Simulation summary

Q: What does LDA give for ZrWMo₄N₆ (#156)?
A: The average DOS within approximately ±0.4 eV of the Fermi level is 0.424 states/eV per atom.

Q: What does PBE give for Pb₃HfTi₂O₉ (#99) (remark: doubtful: it relaxed to a cell whose proportions differ from the given one's by over 8%)?
A: The volume is 14.0 Å³ per atom.

Task: estimate the PBE+D3(BJ) result for ordered Zr₀.₅Ti₀.₅SnSe₄ (#10).
Answer: average distance from the Se site to its 3 nearest neighbors 2.681 Å

Q: What does PBE give for Cs2FI (R-3m)?
A: The bulk modulus B0 is 12 GPa.